Task: estimate the HSE06 hybrid DFT result for an O vacancy with added H and F near the interface of amorphous Al2O3 on amorphous In3GaZn2O8 (0.4 Å into the amorphous Al2O3 from interface 1) (remark: one site in one model; shallow levels aren't counted).
Answer: stable charge across the gap of amorphous In3GaZn2O8 2 e

Q: What does r2SCAN meta-GGA give for interstitial H near the a-HfO<sub>2</sub>/a-In<sub>3</sub>GaZn<sub>2</sub>O<sub>8</sub> interface (depth of 1.7 Å in amorphous HfO<sub>2</sub> from interface 1, 1 O neighbor(s) in charge state +1, 1 In and 1 Zn neighbor(s) in charge state -1) (remark: one site in one model; shallow levels aren't counted)?
A: The stable charge across the gap of amorphous In3GaZn2O8 is 1 e.